## ordered ScRh2Ga0.5Al0.5 (space group P4/mmm, No. 123)
DFT-r2SCAN results
formation energy per atom: -1.10 eV atom⁻¹

## W3Te2S4 (space group P3m1)
r²SCAN+rVV10 results
formation energy per atom: -0.55 eV atom⁻¹

## K2CaEuSb2 (space group P-4m2, No. 115)
r²SCAN+rVV10 results
formation energy per atom: -0.93 eV atom⁻¹

## HfZr2Co (space group Pnma, No. 62)
DFT-r2SCAN results
formation energy per atom: -0.12 eV atom⁻¹

## TlVI4 (space group P-1, No. 2)
r²SCAN+U+rVV10 results
formation energy per atom: -0.58 eV atom⁻¹

## PuRuB4 (space group Pbam, No. 55)
DFT-r2SCAN results
formation energy per atom: -0.61 eV atom⁻¹

## Sr2GaSbP (space group P21/m, No. 11)
r²SCAN+rVV10 results
formation energy per atom: -0.97 eV atom⁻¹

## GaH4Br (space group P1, No. 1)
r²SCAN+rVV10 results
formation energy per atom: -0.12 eV atom⁻¹

## LaYSb (space group I4/mmm, No. 139)
r²SCAN+rVV10 results
formation energy per atom: -1.04 eV atom⁻¹

## MgNiZn (space group Imma, No. 74)
DFT-r2SCAN results
formation energy per atom: -0.26 eV atom⁻¹

## Ca2CuAu4Al3 (space group P-4m2, No. 115)
DFT-r2SCAN results
formation energy per atom: -0.59 eV atom⁻¹

## Ba8PtO2 (space group C2/m, No. 12)
r²SCAN+rVV10 results
formation energy per atom: -1.20 eV atom⁻¹

## La4RuSeS2 (space group P2/m, No. 10)
r²SCAN+rVV10 results
formation energy per atom: -1.79 eV atom⁻¹

## Tl2PrNdS4 (space group P2/m, No. 10)
r²SCAN+rVV10 results
formation energy per atom: -1.67 eV atom⁻¹

## La5Cu4P4O4Cl2 (space group I4/mmm, No. 139)
DFT-r2SCAN results
formation energy per atom: -2.18 eV atom⁻¹

## NaAuGe (space group Imm2, No. 44)
DFT-r2SCAN results
formation energy per atom: -0.33 eV atom⁻¹